Q: What does LAK give for Li₂CdGeS₄ (Pmn2₁, No. 31)?
A: The ΔHf is -1.06 eV atom⁻¹.